| Compound | Case | Functional | S-F distance (center to ligand) [Å] | S-Cl distance [Å] | Cl-S-F angle [degrees] | F-S-F angle [degrees] |
|---|---|---|---|---|---|---|
| gaseous SF2Cl⁺ | singlet, cation of: chlorodifluorosulfur | ωB97X-D3(BJ) | 1.524 | 1.918 | 102 | 99 |